Calculations on MgCd2Zn3Se6 (Cm) with HSE06 yield a formation energy of -0.91 eV per atom.
Calculations on PtCuAuLa (Cmc2_1) with PBEsol yield a formation energy of -0.60 eV per atom.
Calculations on HgGeSb2 (I-42d) with HSE06 yield a formation energy of 0.04 eV per atom.
With HSE06, we obtain for VTiO4 (P2_12_12_1) (remark: doubtful: it includes the strain energy of another functional's geometry) a formation energy of -2.89 eV per atom.
Calculations on a nanosheet of InSb3STe5 (Cm) (number of layers: 1) with r²SCAN+D3(BJ) yield a formation energy of -0.16 eV per atom.
With r²SCAN+D4, we obtain for Zn5Cu4 (I4/mmm) (remark: doubtful: it includes the strain energy of another functional's geometry) a formation energy of -0.08 eV per atom.
With SevenNet-0 (machine-learned potential), we obtain for NbPtCu3Ni (R3m) a formation energy of -0.20 eV per atom.
Calculations on RhOsSrBaO6 (R3) with r2SCAN yield a formation energy of -1.95 eV per atom.
Calculations on Au4Ba2SiGeS4Se4 (P2) with LDA yield a formation energy of -0.77 eV per atom.
With SCAN+rVV10, we obtain for CsCNSe (Pnma) (remark: doubtful: it includes the strain energy of another functional's geometry) a formation energy of -0.48 eV per atom.
With LDA, we obtain for a nanosheet of NbSe2IBr (P-1) (number of layers: 1) (remark: doubtful: it includes the strain energy of another functional's geometry) a formation energy of -0.82 eV per atom.
Calculations on InPt2U2 (P4/mbm) with HSE06 (remark: not the ground state; doubtful: it includes the strain energy of another functional's geometry) yield a formation energy of -1.06 eV per atom.
With vdW-DF3-opt2, we obtain for Hf3TiTe8 (R-3m) (remark: doubtful: it includes the strain energy of another functional's geometry) a formation energy of -0.77 eV per atom.
With PET-MAD-S 1.6 (machine-learned potential), we obtain for Mo3VTa2 (P4/mmm) a formation energy of -0.16 eV per atom.
With r2SCAN, we obtain for Pd2CoFe2Ni2 (Pm) (remark: doubtful: it includes the strain energy of another functional's geometry) a formation energy of 0.04 eV per atom.
Calculations on Ga4Te2SeS (Pm) with rev-vdW-DF2 yield a formation energy of -0.46 eV per atom.